Task: estimate the r2SCAN result for LiIrB (space group #70).
Answer: magnitude of the B quadrupole coupling constant 1.19 MHz and highest pure quadrupole resonance frequency of boron 0.678 MHz

Task: estimate the r2SCAN result for RuSb2O6 (space group P42/mnm).
Answer: magnitude of the Sb quadrupole coupling constant 52.4 MHz and highest pure quadrupole resonance frequency of antimony 14.1 MHz

Q: What does r2SCAN+rVV10 give for KCaInTe₃ (space group #63)?
A: The magnitude of the Ca quadrupole coupling constant is 1.74 MHz, the highest pure quadrupole resonance frequency of calcium is 0.373 MHz, the main component Vzz of the EFG tensor at In is -9.95 ×10²¹ V/m², the asymmetry parameter of the electric field gradient at In is 0.60, the magnitude of the In quadrupole coupling constant is 186 MHz and the highest pure quadrupole resonance frequency of indium is 30.0 MHz.

Task: estimate the r2SCAN result for Sr8In2Al (space group Immm).
Answer: magnitude of the Al quadrupole coupling constant 3.80 MHz and highest pure quadrupole resonance frequency of aluminum 1.10 MHz

Q: What does r2SCAN give for MgAu₈Ge₂ (space group #12)?
A: The magnitude of the Ge quadrupole coupling constant is 25.3 MHz and the highest pure quadrupole resonance frequency of germanium is 4.21 MHz.

Q: What does r2SCAN give for MoPdAu (space group #107)?
A: The magnitude of the Pd quadrupole coupling constant is 17.3 MHz and the highest pure quadrupole resonance frequency of palladium is 5.18 MHz.

Task: estimate the r2SCAN+U result for CsBaCoF₆ (space group #74).
Answer: magnitude of the Ba quadrupole coupling constant 57.1 MHz, highest pure quadrupole resonance frequency of barium 31.4 MHz, main component Vzz of the EFG tensor at Co 19.3 ×10²¹ V/m², asymmetry parameter of the electric field gradient at Co 0.72, magnitude of the Co quadrupole coupling constant 196 MHz and highest pure quadrupole resonance frequency of cobalt 39.8 MHz

Q: What does r2SCAN+rVV10 give for Rb2PoBr2Cl4 (space group I4/m)?
A: The magnitude of the Cl quadrupole coupling constant is 27.8 MHz and the highest pure quadrupole resonance frequency of chlorine is 13.9 MHz.

Q: What does r2SCAN+rVV10 give for Tl₂SnGeBr₆ (space group #14)?
A: The magnitude of the Ge quadrupole coupling constant is 1.43 MHz and the highest pure quadrupole resonance frequency of germanium is 0.228 MHz.

Task: estimate the r2SCAN result for Sc₄HfN₄ (space group #87).
Answer: magnitude of the Hf quadrupole coupling constant 3975 MHz, highest pure quadrupole resonance frequency of hafnium 852 MHz, main component Vzz of the EFG tensor at N -0.83 ×10²¹ V/m², asymmetry parameter of the electric field gradient at N 0.13, magnitude of the N quadrupole coupling constant 0.410 MHz and highest pure quadrupole resonance frequency of nitrogen 0.321 MHz

Q: What does r2SCAN+rVV10 give for KSrYCl₆ (space group #163)?
A: The magnitude of the Sr quadrupole coupling constant is 19.2 MHz, the highest pure quadrupole resonance frequency of strontium is 3.20 MHz, the main component Vzz of the EFG tensor at Y is 0.84 ×10²¹ V/m², the asymmetry parameter of the electric field gradient at Y is 0.00, the main component Vzz of the EFG tensor at Cl is -3.25 ×10²¹ V/m² and the asymmetry parameter of the electric field gradient at Cl is 0.93.

Task: estimate the r2SCAN+rVV10 result for Ba6BiSb2As (space group P21/c).
Answer: magnitude of the Sb quadrupole coupling constant 95.6 MHz, highest pure quadrupole resonance frequency of antimony 27.0 MHz, main component Vzz of the EFG tensor at As 4.85 ×10²¹ V/m², asymmetry parameter of the electric field gradient at As 0.45, magnitude of the As quadrupole coupling constant 36.5 MHz and highest pure quadrupole resonance frequency of arsenic 18.8 MHz

Q: What does r2SCAN give for Pt2MnIn (space group I4/mmm)?
A: The magnitude of the In quadrupole coupling constant is 49.3 MHz and the highest pure quadrupole resonance frequency of indium is 8.21 MHz.

Q: What does r2SCAN+rVV10 give for C₁₈H₂₀N₂S₂ (space group #2)?
A: The magnitude of the S quadrupole coupling constant is 38.1 MHz and the highest pure quadrupole resonance frequency of sulfur is 21.0 MHz.

Q: What does r2SCAN give for MgScAlO₄ (space group #160)?
A: The magnitude of the Sc quadrupole coupling constant is 21.6 MHz, the highest pure quadrupole resonance frequency of scandium is 4.64 MHz, the main component Vzz of the EFG tensor at Al is -2.78 ×10²¹ V/m², the asymmetry parameter of the electric field gradient at Al is 0.00, the magnitude of the Al quadrupole coupling constant is 9.86 MHz and the highest pure quadrupole resonance frequency of aluminum is 2.96 MHz.

Q: What does r2SCAN+rVV10 give for Sr₂PdIn (space group #160)?
A: The magnitude of the In quadrupole coupling constant is 266 MHz and the highest pure quadrupole resonance frequency of indium is 44.4 MHz.

Q: What does r2SCAN give for Ge-fresnoite (Ba₂TiGe₂O₈) (space group #100)?
A: The magnitude of the Ti quadrupole coupling constant is 5.84 MHz, the highest pure quadrupole resonance frequency of titanium is 1.25 MHz, the main component Vzz of the EFG tensor at Ge is -8.48 ×10²¹ V/m², the asymmetry parameter of the electric field gradient at Ge is 0.90, the magnitude of the Ge quadrupole coupling constant is 40.2 MHz and the highest pure quadrupole resonance frequency of germanium is 6.24 MHz.

Q: What does r2SCAN+rVV10 give for NaCa₂ScBr₈ (space group #10)?
A: The magnitude of the Ca quadrupole coupling constant is 0.804 MHz, the highest pure quadrupole resonance frequency of calcium is 0.167 MHz, the main component Vzz of the EFG tensor at Sc is 1.98 ×10²¹ V/m², the asymmetry parameter of the electric field gradient at Sc is 0.00, the magnitude of the Sc quadrupole coupling constant is 10.5 MHz and the highest pure quadrupole resonance frequency of scandium is 2.25 MHz.

Q: What does r2SCAN+rVV10 give for Ni(IO₃)₂·2H₂O (space group #61)?
A: The magnitude of the I quadrupole coupling constant is 877 MHz and the highest pure quadrupole resonance frequency of iodine is 263 MHz.

Q: What does r2SCAN+U give for GaCr2O6 (space group P42/mnm)?
A: The magnitude of the Cr quadrupole coupling constant is 19.5 MHz and the highest pure quadrupole resonance frequency of chromium is 10.4 MHz.

Q: What does r2SCAN+rVV10 give for Cs₃NaSb₂ (space group #15)?
A: The magnitude of the Sb quadrupole coupling constant is 576 MHz and the highest pure quadrupole resonance frequency of antimony is 172 MHz.

Q: What does r2SCAN give for HfZrCo₂ (space group #123)?
A: The magnitude of the Zr quadrupole coupling constant is 1.74 MHz, the highest pure quadrupole resonance frequency of zirconium is 0.522 MHz, the main component Vzz of the EFG tensor at Co is 0.36 ×10²¹ V/m², the asymmetry parameter of the electric field gradient at Co is 0.85, the magnitude of the Co quadrupole coupling constant is 3.65 MHz and the highest pure quadrupole resonance frequency of cobalt is 0.722 MHz.

Q: What does r2SCAN give for KHf₂N₃ (space group #63)?
A: The magnitude of the Hf quadrupole coupling constant is 641 MHz and the highest pure quadrupole resonance frequency of hafnium is 137 MHz.

Task: estimate the r2SCAN result for Ni₅Cu₂Ga₂ (space group #12).
Answer: magnitude of the Ga quadrupole coupling constant 16.4 MHz and highest pure quadrupole resonance frequency of gallium 8.42 MHz